Computed values

Within the study of adsorption in BEEF-vdW (on RPBE's structures), a (121) slab of nickel silicide (Ni₄Si) in I4/m, #87 is found to have a σ_BEEF-vdW(ΔE_ads(H)) of 0.08 eV, a σ_BEEF-vdW(ΔE_ads(S)) of 0.18 eV and a BEEF-vdW error estimate for the adsorption energy of hydrogen relative to that of sulfur of 0.13 eV.
the (101̄2) intermetallic BaAgZn surface in P6₃/mmc, #194 (slab: large) was studied in the study of adsorption in BEEF-vdW (on RPBE's structures), where its σ_BEEF-vdW(ΔE_ads(H)) equals 0.08 eV, its BEEF-vdW ensemble spread in ΔE_ads(CO) equals 0.18 eV and its BEEF-vdW error estimate for the adsorption energy of H relative to that of CO equals 0.11 eV.
Within the study of adsorption in BEEF-vdW (on RPBE's structures), the (0001) Ta₂GaC MAX phase surface is found to have a σ_BEEF-vdW(ΔE_ads(H)) of 0.07 eV.